First-principles data

We ran PBEsol on VWC (space group I-4m2) and found that its cell volume per atom is 12 Å³ per atom. We ran PBEsol on In₃BP₄ (space group P-43m, #215) and found that its cell volume per atom is 21 Å³ per atom.